Relaxed structures from a DFT study of interstitial Na at the C core of the Frank partial of vacancy type in SiC (P63mc)

They can include metastable forms and reference structures, such as a clean host or a free molecule. Learned potentials proposed many of the starting structures, and made any amorphous part.

The defect in the dipole's cell (C360NaSi360, charge -3), relaxed in r2SCAN:
721
Lattice="15.9459 -19.0004 0.0069 16.0182 19.0004 0.1043 0 0 12.3107" pbc="T T T"
Na 6.074 -0.494 0.019
C 28.071 -0.273 0.099
Si 24.448 1.259 0.122
C 16.765 -16.74 1.549
C 13.234 -14.038 1.546
C 9.736 -11.116 1.543
C 7.956 -8.424 1.54
C 6.193 -5.701 1.53
Si 8.033 -5.343 1.529
C 8.102 -3.515 1.505
C 2.636 -2.892 1.53
Si 0.754 0.333 1.538
C 18.605 -14.172 1.562
Si 15.024 -13.483 1.554
Si 20.389 -13.475 1.564
C 15.048 -11.566 1.559
C 20.398 -11.556 1.571
Si 18.606 -10.974 1.568
Si 13.291 -10.83 1.553
C 18.608 -9.081 1.573
C 13.285 -8.942 1.556
C 23.935 -8.742 1.59
Si 16.84 -8.449 1.567
Si 22.13 -8.291 1.583
Si 11.532 -8.174 1.551
C 16.862 -6.564 1.57
C 22.132 -6.428 1.586
C 11.556 -6.3 1.556
Si 18.626 -5.927 1.577
Si 13.366 -5.849 1.563
Si 23.879 -5.698 1.595
C 18.664 -4.06 1.581
C 13.438 -4.003 1.571
C 23.855 -3.885 1.6
Si 15.212 -3.423 1.575
Si 20.414 -3.394 1.587
Si 9.889 -3.098 1.559
Si 25.498 -2.952 1.606
C 29.116 -2.935 1.622
Si 4.47 -2.306 1.56
C 15.302 -1.559 1.58
C 20.499 -1.542 1.588
C 10.047 -1.256 1.582
Si 24.226 -1.067 1.616
Si 13.573 -0.933 1.578
Si 18.746 -0.931 1.583
C 4.411 -0.313 1.605
C 30.881 -0.303 1.639
C 8.808 -0.212 1.632
Si 27.18 0.525 1.641
C 13.543 0.913 1.577
C 18.675 0.929 1.58
Si 11.788 1.471 1.576
Si 22.192 1.48 1.567
Si 16.95 1.559 1.579
C 6.298 2.366 1.602
C 27.368 2.52 1.639
Si 2.636 2.907 1.554
Si 29.177 3.025 1.645
Si 8.022 3.289 1.584
C 11.654 3.295 1.577
C 22.092 3.347 1.602
C 16.887 3.437 1.588
Si 23.879 3.777 1.628
Si 13.391 3.973 1.583
Si 18.641 4.048 1.595
C 8.023 5.21 1.578
C 23.933 5.634 1.633
C 13.361 5.829 1.59
C 18.637 5.928 1.605
Si 25.752 5.986 1.641
Si 9.77 6.087 1.583
Si 15.121 6.529 1.597
Si 20.419 6.493 1.615
C 9.8 7.975 1.587
Si 7.987 8.381 1.579
C 15.125 8.419 1.604
C 20.421 8.381 1.625
Si 23.995 8.694 1.641
Si 13.332 8.937 1.598
Si 18.664 9.074 1.616
C 13.326 10.839 1.602
C 18.654 10.977 1.621
Si 11.519 11.304 1.596
Si 22.214 11.394 1.632
Si 16.871 11.634 1.614
C 11.505 13.217 1.599
C 16.857 13.558 1.619
Si 13.226 14.092 1.609
Si 18.659 14.178 1.627
Si 14.973 16.757 1.625
C 25.289 0.467 1.652
C 7.446 -0.907 1.8
Si 6.158 0.449 2.208
Si 7.281 -2.555 2.91
C 14.033 -16.689 3.08
Si 15.853 -16.088 3.088
C 15.907 -14.161 3.092
Si 17.699 -13.533 3.1
Si 12.379 -13.303 3.084
C 17.718 -11.616 3.105
C 12.392 -11.391 3.09
Si 15.944 -10.961 3.1
Si 21.265 -10.859 3.114
Si 10.642 -10.59 3.084
C 15.948 -9.07 3.103
C 21.262 -8.978 3.119
C 10.619 -8.706 3.087
Si 14.191 -8.372 3.098
Si 19.483 -8.418 3.113
Si 24.809 -8.031 3.132
Si 8.866 -7.889 3.083
C 14.221 -6.498 3.102
C 19.496 -6.536 3.116
C 24.812 -6.164 3.135
C 8.873 -6.012 3.088
Si 16.001 -5.928 3.109
Si 21.251 -5.852 3.124
Si 10.692 -5.608 3.096
Si 26.53 -5.252 3.143
Si 5.353 -4.938 3.068
C 16.057 -4.062 3.114
C 21.266 -3.994 3.127
C 10.765 -3.752 3.107
Si 12.589 -3.361 3.111
Si 17.817 -3.432 3.119
Si 23.003 -3.302 3.139
C 26.499 -3.33 3.147
C 5.395 -2.978 3.066
C 17.891 -1.564 3.121
C 12.74 -1.534 3.122
C 23.16 -1.418 3.147
Si 11.031 -0.909 3.125
Si 16.155 -0.937 3.117
Si 21.361 -0.897 3.127
C 1.657 -0.311 3.083
Si 3.46 0.333 3.111
C 11.029 0.888 3.13
C 16.119 0.928 3.114
C 21.238 0.919 3.111
Si 14.386 1.54 3.109
Si 19.526 1.544 3.119
C 3.546 2.281 3.098
C 8.957 2.827 3.127
Si 5.345 3.033 3.118
C 14.284 3.403 3.119
C 19.484 3.419 3.134
Si 10.714 3.719 3.12
Si 21.253 3.965 3.141
Si 16.027 4.051 3.127
C 5.348 4.954 3.104
C 10.678 5.589 3.123
Si 7.11 5.766 3.111
C 16.006 5.928 3.136
Si 12.452 6.364 3.129
Si 17.772 6.567 3.144
C 7.127 7.67 3.115
C 12.47 8.247 3.135
Si 10.664 8.682 3.128
Si 15.998 9.077 3.146
C 10.671 10.563 3.131
Si 14.184 11.554 3.144
C 14.159 13.494 3.148
Si 28.162 -2.324 3.161
C 28.07 -0.273 3.176
Si 29.942 0.354 3.18
Si 9.198 0.941 3.169
Si 24.447 1.259 3.199
C 24.706 3.097 3.17
Si 26.536 3.314 3.176
C 26.605 5.243 3.181
C 21.274 5.836 3.154
Si 23.075 6.308 3.171
C 23.078 8.185 3.179
C 17.772 8.464 3.153
Si 21.328 8.945 3.168
C 21.316 10.838 3.173
C 15.984 10.982 3.151
Si 19.557 11.592 3.163
C 19.555 13.518 3.165
Si 15.942 14.191 3.158
C 15.907 16.119 3.165
Si 17.728 16.759 3.177
Si 6.122 0.51 4.511
C 16.756 -16.736 4.628
C 18.599 -14.162 4.641
C 13.233 -14.036 4.624
Si 15.024 -13.482 4.631
Si 20.377 -13.447 4.649
C 15.047 -11.564 4.637
C 9.734 -11.112 4.621
Si 18.602 -10.967 4.646
Si 13.29 -10.827 4.631
C 13.282 -8.939 4.634
C 7.954 -8.409 4.618
Si 16.838 -8.446 4.644
Si 11.529 -8.166 4.628
C 16.862 -6.562 4.648
C 11.551 -6.291 4.634
Si 13.363 -5.846 4.641
C 6.194 -5.668 4.609
Si 8.008 -5.215 4.604
C 13.436 -4 4.648
C 8.042 -3.322 4.584
Si 9.856 -3.038 4.636
C 2.651 -2.88 4.604
Si 4.5 -2.263 4.621
Si 0.739 0.335 4.62
C 13.588 0.916 4.647
Si 11.852 1.491 4.643
Si 22.191 1.48 4.645
Si 2.625 2.915 4.633
C 20.393 -11.537 4.651
C 18.605 -9.075 4.65
C 23.934 -8.738 4.668
Si 22.129 -8.289 4.661
C 22.131 -6.427 4.664
Si 18.626 -5.926 4.654
Si 23.878 -5.698 4.673
C 18.665 -4.059 4.659
C 23.854 -3.885 4.678
Si 15.212 -3.423 4.653
Si 20.414 -3.394 4.665
Si 25.497 -2.951 4.684
C 29.116 -2.935 4.701
C 15.314 -1.56 4.656
C 20.5 -1.542 4.666
C 10.041 -1.204 4.676
Si 24.226 -1.067 4.693
Si 13.592 -0.928 4.652
Si 18.747 -0.931 4.661
C 4.375 -0.304 4.652
C 30.871 -0.303 4.72
C 25.288 0.468 4.729
Si 27.179 0.525 4.718
C 18.675 0.929 4.658
Si 16.951 1.559 4.658
C 6.263 2.473 4.674
C 27.368 2.52 4.716
Si 29.176 3.025 4.723
Si 8.017 3.33 4.656
C 11.674 3.31 4.653
C 22.092 3.347 4.68
C 16.887 3.438 4.666
Si 23.88 3.778 4.705
Si 13.405 3.982 4.66
Si 18.641 4.049 4.673
C 8.018 5.236 4.654
C 23.933 5.634 4.711
C 13.369 5.836 4.668
C 18.638 5.929 4.683
Si 25.752 5.988 4.719
Si 9.772 6.097 4.66
Si 15.125 6.533 4.675
Si 20.42 6.495 4.693
C 9.8 7.982 4.665
Si 7.986 8.387 4.657
C 15.126 8.422 4.682
C 20.421 8.384 4.703
Si 23.995 8.705 4.719
Si 13.333 8.94 4.675
Si 18.665 9.078 4.695
C 13.327 10.841 4.68
C 18.656 10.983 4.7
Si 11.519 11.305 4.673
Si 22.221 11.418 4.711
Si 16.874 11.639 4.692
C 11.505 13.218 4.677
C 16.861 13.563 4.696
Si 13.226 14.093 4.687
Si 18.666 14.191 4.705
Si 14.972 16.758 4.704
C 8.828 -0.092 4.765
C 7.441 -0.519 5.333
Si 5.362 -4.902 6.148
C 14.03 -16.689 6.159
Si 15.85 -16.087 6.166
C 15.906 -14.159 6.171
Si 17.697 -13.529 6.18
Si 12.378 -13.301 6.162
C 17.718 -11.613 6.185
C 12.39 -11.388 6.168
Si 15.943 -10.96 6.178
Si 21.263 -10.853 6.196
Si 10.638 -10.583 6.16
C 15.948 -9.068 6.181
C 21.261 -8.973 6.198
C 10.612 -8.694 6.162
Si 14.191 -8.371 6.174
Si 19.481 -8.415 6.192
Si 24.808 -8.03 6.21
Si 8.858 -7.858 6.154
C 14.221 -6.498 6.178
C 19.495 -6.534 6.194
C 24.811 -6.164 6.213
C 8.856 -5.96 6.156
Si 16.001 -5.927 6.186
Si 21.25 -5.852 6.202
Si 10.686 -5.59 6.167
Si 26.529 -5.252 6.221
C 16.058 -4.062 6.191
C 21.267 -3.994 6.205
C 10.751 -3.734 6.175
Si 12.583 -3.354 6.184
Si 17.818 -3.432 6.197
Si 23.004 -3.302 6.217
C 26.498 -3.33 6.225
C 5.391 -2.94 6.156
Si 7.233 -2.342 6.16
Si 28.161 -2.325 6.239
C 17.893 -1.564 6.2
C 12.76 -1.531 6.191
C 23.16 -1.418 6.225
Si 11.062 -0.887 6.19
Si 16.158 -0.937 6.197
Si 21.361 -0.897 6.206
C 1.661 -0.304 6.155
Si 3.479 0.343 6.164
C 11.132 0.911 6.192
C 16.122 0.928 6.199
C 21.238 0.919 6.189
Si 9.342 1.058 6.188
Si 14.391 1.542 6.197
Si 19.525 1.543 6.198
C 3.54 2.29 6.169
C 8.982 2.88 6.189
Si 5.332 3.049 6.179
C 24.706 3.096 6.248
C 14.287 3.405 6.201
C 19.483 3.419 6.212
Si 10.735 3.741 6.195
Si 21.252 3.965 6.219
Si 16.028 4.052 6.207
C 5.338 4.974 6.183
C 10.686 5.602 6.199
Si 7.102 5.777 6.19
C 21.274 5.836 6.231
C 16.008 5.929 6.214
Si 23.075 6.31 6.246
Si 12.457 6.371 6.206
Si 17.773 6.568 6.222
C 7.126 7.678 6.195
C 12.471 8.251 6.212
C 17.772 8.465 6.23
Si 10.664 8.684 6.206
Si 21.329 8.951 6.242
Si 15.998 9.079 6.223
C 10.671 10.565 6.21
C 21.319 10.847 6.246
C 15.985 10.984 6.228
Si 14.185 11.555 6.222
Si 19.562 11.602 6.239
C 14.16 13.495 6.226
C 19.563 13.531 6.244
Si 15.944 14.193 6.234
C 15.912 16.121 6.242
C 28.067 -0.273 6.254
Si 29.936 0.354 6.259
Si 24.447 1.259 6.277
Si 26.536 3.314 6.254
C 26.605 5.243 6.258
C 23.077 8.187 6.252
Si 17.738 16.766 6.251
C 7.44 -0.513 7.034
C 8.826 -0.092 7.606
C 16.756 -16.736 7.706
C 18.599 -14.163 7.72
C 13.233 -14.036 7.702
Si 15.024 -13.482 7.71
Si 20.377 -13.447 7.729
C 15.047 -11.564 7.715
C 20.393 -11.538 7.736
C 9.734 -11.112 7.696
Si 18.602 -10.967 7.727
Si 13.29 -10.827 7.708
C 18.605 -9.075 7.729
C 13.282 -8.939 7.71
C 23.934 -8.738 7.747
C 7.954 -8.409 7.686
Si 16.838 -8.446 7.722
Si 22.129 -8.289 7.74
Si 11.529 -8.166 7.701
C 16.862 -6.562 7.725
C 22.131 -6.427 7.742
C 11.551 -6.291 7.702
Si 18.626 -5.926 7.733
Si 13.363 -5.846 7.714
C 6.195 -5.667 7.686
Si 8.009 -5.216 7.705
C 18.665 -4.059 7.737
C 13.436 -4 7.72
Si 15.212 -3.423 7.729
Si 20.414 -3.394 7.743
C 8.044 -3.321 7.736
Si 9.858 -3.038 7.714
C 2.652 -2.879 7.689
Si 4.502 -2.261 7.691
C 15.314 -1.56 7.736
C 20.5 -1.542 7.744
C 10.041 -1.205 7.703
Si 13.592 -0.928 7.733
Si 18.747 -0.931 7.741
C 4.377 -0.3 7.677
Si 0.739 0.335 7.689
C 13.587 0.916 7.744
C 18.675 0.929 7.739
Si 11.852 1.491 7.742
Si 22.19 1.48 7.722
Si 16.951 1.559 7.741
C 6.263 2.477 7.688
Si 2.625 2.915 7.704
Si 8.017 3.331 7.72
C 11.674 3.31 7.738
C 16.887 3.438 7.747
Si 13.405 3.982 7.742
C 8.018 5.237 7.728
C 13.369 5.836 7.746
Si 9.772 6.097 7.737
C 9.8 7.982 7.742
Si 7.986 8.387 7.737
Si 23.878 -5.698 7.751
C 23.854 -3.885 7.756
Si 25.497 -2.951 7.762
C 29.116 -2.935 7.777
Si 24.226 -1.067 7.771
C 30.871 -0.303 7.796
Si 6.121 0.514 7.841
C 25.288 0.468 7.808
Si 27.179 0.525 7.797
C 27.368 2.521 7.794
Si 29.176 3.025 7.801
C 22.092 3.347 7.757
Si 23.88 3.778 7.782
Si 18.641 4.049 7.752
C 23.933 5.634 7.787
C 18.638 5.929 7.76
Si 25.752 5.988 7.795
Si 15.125 6.533 7.753
Si 20.42 6.495 7.769
C 15.126 8.422 7.759
C 20.421 8.384 7.777
Si 23.995 8.704 7.79
Si 13.333 8.94 7.754
Si 18.665 9.078 7.77
C 13.327 10.841 7.758
C 18.656 10.983 7.774
Si 11.519 11.305 7.751
Si 22.221 11.418 7.786
Si 16.874 11.639 7.769
C 11.505 13.218 7.754
C 16.862 13.563 7.773
Si 13.226 14.093 7.764
Si 18.667 14.192 7.782
Si 14.972 16.758 7.779
C 14.033 -16.689 9.237
Si 15.853 -16.088 9.245
Si 12.379 -13.303 9.24
C 12.392 -11.391 9.245
Si 10.642 -10.59 9.237
C 10.62 -8.706 9.238
Si 8.867 -7.89 9.224
C 8.873 -6.013 9.223
Si 10.693 -5.609 9.239
Si 5.353 -4.937 9.227
C 10.766 -3.752 9.244
C 5.397 -2.976 9.245
C 1.657 -0.311 9.227
Si 3.461 0.333 9.216
Si 9.197 0.94 9.204
C 3.546 2.281 9.241
Si 5.344 3.034 9.24
C 15.907 -14.161 9.25
Si 17.699 -13.533 9.259
C 17.718 -11.617 9.264
Si 15.944 -10.961 9.256
Si 21.265 -10.859 9.277
C 15.948 -9.07 9.258
C 21.262 -8.978 9.278
Si 14.191 -8.372 9.251
Si 19.483 -8.418 9.27
Si 24.809 -8.031 9.289
C 14.221 -6.498 9.253
C 19.496 -6.536 9.272
C 24.812 -6.164 9.291
Si 16.001 -5.928 9.263
Si 21.251 -5.852 9.28
Si 26.53 -5.252 9.299
C 16.057 -4.062 9.268
C 21.266 -3.994 9.284
Si 12.589 -3.361 9.257
Si 17.817 -3.432 9.275
Si 23.003 -3.302 9.295
C 26.499 -3.33 9.303
Si 28.162 -2.324 9.317
C 17.891 -1.564 9.279
C 12.74 -1.534 9.261
C 23.16 -1.418 9.303
Si 11.031 -0.909 9.254
Si 16.155 -0.937 9.277
Si 21.361 -0.897 9.284
C 28.07 -0.273 9.333
Si 29.942 0.354 9.337
C 11.029 0.887 9.253
C 16.119 0.928 9.283
C 21.238 0.919 9.268
Si 14.386 1.54 9.284
Si 19.526 1.544 9.277
C 8.957 2.827 9.25
C 24.706 3.097 9.325
Si 26.536 3.314 9.331
C 14.284 3.403 9.283
C 19.484 3.419 9.29
Si 10.713 3.72 9.269
Si 21.253 3.965 9.297
Si 16.027 4.051 9.287
C 5.348 4.955 9.262
C 26.605 5.243 9.335
C 10.678 5.589 9.275
Si 7.11 5.767 9.27
C 21.274 5.836 9.308
C 16.006 5.928 9.292
Si 23.075 6.308 9.322
Si 12.452 6.364 9.283
Si 17.772 6.567 9.299
C 7.128 7.67 9.275
C 12.47 8.247 9.29
C 23.078 8.185 9.326
C 17.772 8.464 9.306
Si 10.664 8.682 9.284
Si 21.328 8.945 9.317
Si 15.998 9.077 9.301
C 10.671 10.563 9.288
C 21.316 10.838 9.319
C 15.984 10.982 9.305
Si 14.184 11.554 9.299
Si 19.557 11.592 9.316
C 14.159 13.494 9.303
C 19.556 13.518 9.322
Si 15.942 14.191 9.311
C 15.908 16.119 9.319
Si 17.729 16.759 9.324
Si 7.284 -2.556 9.407
Si 24.448 1.259 9.355
Si 6.159 0.445 10.142
C 7.448 -0.918 10.56
C 4.411 -0.314 10.726
C 8.807 -0.216 10.737
C 16.765 -16.74 10.785
C 18.604 -14.172 10.799
C 13.234 -14.038 10.779
Si 15.024 -13.483 10.787
Si 20.389 -13.475 10.814
C 15.048 -11.566 10.793
C 20.398 -11.556 10.816
C 9.736 -11.116 10.774
Si 18.606 -10.974 10.805
Si 13.291 -10.83 10.786
C 18.608 -9.081 10.806
C 13.285 -8.942 10.788
C 23.935 -8.742 10.825
C 7.956 -8.424 10.764
Si 16.84 -8.449 10.8
Si 22.13 -8.291 10.818
Si 11.532 -8.174 10.778
C 16.862 -6.564 10.803
C 22.132 -6.428 10.82
C 11.556 -6.3 10.78
Si 18.626 -5.927 10.81
Si 13.366 -5.849 10.792
C 6.193 -5.701 10.765
Si 23.879 -5.698 10.829
Si 8.034 -5.346 10.779
C 18.664 -4.06 10.815
C 13.438 -4.003 10.798
C 23.855 -3.885 10.834
C 8.103 -3.522 10.811
Si 15.212 -3.423 10.806
Si 20.414 -3.394 10.821
Si 9.89 -3.1 10.791
Si 25.498 -2.952 10.84
C 2.636 -2.892 10.763
Si 4.47 -2.306 10.751
C 15.302 -1.559 10.811
C 20.499 -1.542 10.822
C 10.047 -1.258 10.795
Si 24.226 -1.067 10.849
Si 13.573 -0.933 10.807
Si 18.746 -0.931 10.819
Si 0.754 0.333 10.771
C 13.544 0.913 10.814
C 18.675 0.929 10.818
Si 11.788 1.471 10.808
Si 22.192 1.48 10.8
Si 16.95 1.559 10.82
C 6.297 2.364 10.757
Si 2.636 2.907 10.783
Si 8.022 3.289 10.791
C 11.654 3.295 10.813
C 22.092 3.347 10.835
C 16.887 3.437 10.825
Si 13.391 3.973 10.819
Si 18.64 4.048 10.83
C 8.023 5.21 10.804
C 13.361 5.829 10.823
C 18.637 5.928 10.838
Si 9.77 6.087 10.814
Si 15.121 6.529 10.83
Si 20.42 6.493 10.847
C 9.8 7.975 10.82
Si 7.987 8.381 10.816
C 15.125 8.419 10.837
Si 13.332 8.937 10.831
Si 18.664 9.074 10.848
C 13.326 10.839 10.835
Si 11.519 11.304 10.829
Si 16.871 11.634 10.847
C 11.505 13.217 10.832
Si 13.226 14.092 10.841
C 29.116 -2.935 10.855
C 30.881 -0.303 10.877
C 25.289 0.467 10.885
Si 27.18 0.525 10.874
C 27.368 2.52 10.872
Si 29.176 3.025 10.879
Si 23.879 3.778 10.86
C 23.933 5.634 10.864
Si 25.752 5.986 10.873
C 20.421 8.381 10.854
Si 23.995 8.694 10.868
C 18.654 10.977 10.852
Si 22.213 11.394 10.864
C 16.857 13.558 10.851
Si 18.659 14.178 10.859
Si 14.973 16.757 10.858
C 14.034 -16.69 12.314
Si 15.855 -16.089 12.321
C 15.907 -14.163 12.327
Si 17.7 -13.536 12.335
Si 12.38 -13.305 12.317
C 17.718 -11.62 12.34
C 12.394 -11.394 12.323
Si 15.944 -10.963 12.333
Si 10.645 -10.597 12.315
C 15.949 -9.071 12.336
C 10.626 -8.716 12.318
Si 14.192 -8.373 12.33
Si 19.484 -8.42 12.347
Si 8.874 -7.918 12.309
C 14.221 -6.499 12.333
C 19.496 -6.538 12.35
C 8.889 -6.056 12.311
Si 16.001 -5.929 12.341
Si 10.701 -5.627 12.323
Si 5.349 -4.951 12.303
C 16.056 -4.062 12.346
C 10.777 -3.771 12.331
Si 12.595 -3.369 12.339
C 5.385 -2.988 12.31
Si 7.321 -2.638 12.307
C 12.738 -1.54 12.347
Si 11.027 -0.925 12.344
C 1.694 -0.313 12.31
Si 3.506 0.35 12.32
Si 9.158 0.903 12.342
C 10.995 0.871 12.346
C 21.24 0.919 12.345
C 3.559 2.269 12.325
C 8.939 2.804 12.344
Si 5.38 2.93 12.334
Si 10.702 3.71 12.35
C 5.368 4.896 12.338
Si 7.114 5.745 12.346
Si 21.269 -10.863 12.351
C 21.264 -8.981 12.353
Si 24.809 -8.032 12.366
C 24.812 -6.165 12.369
Si 21.251 -5.853 12.357
Si 26.53 -5.253 12.377
C 21.266 -3.995 12.361
Si 17.816 -3.432 12.352
Si 23.004 -3.302 12.372
C 26.499 -3.33 12.38
Si 28.163 -2.324 12.394
C 17.886 -1.563 12.355
C 23.16 -1.418 12.381
Si 16.149 -0.937 12.352
Si 21.362 -0.897 12.361
Si 29.943 0.354 12.414
C 16.107 0.928 12.354
Si 14.369 1.537 12.352
Si 19.528 1.544 12.354
C 24.706 3.097 12.403
Si 26.536 3.313 12.409
C 14.279 3.4 12.357
C 19.485 3.419 12.367
Si 16.023 4.05 12.362
Si 21.253 3.965 12.374
C 26.605 5.242 12.413
C 10.674 5.582 12.354
C 21.274 5.836 12.386
C 16.004 5.926 12.369
Si 23.076 6.307 12.402
Si 12.448 6.361 12.362
Si 17.771 6.566 12.377
C 7.129 7.657 12.35
C 12.469 8.244 12.367
C 23.079 8.183 12.408
C 17.772 8.462 12.385
Si 10.663 8.679 12.361
Si 21.328 8.939 12.398
Si 15.997 9.075 12.379
C 10.672 10.562 12.365
C 21.313 10.829 12.401
C 15.984 10.98 12.383
Si 14.184 11.553 12.377
Si 19.555 11.586 12.395
C 14.159 13.494 12.381
C 19.551 13.511 12.399
Si 15.941 14.19 12.39
C 15.91 16.12 12.397
Si 17.733 16.756 12.406
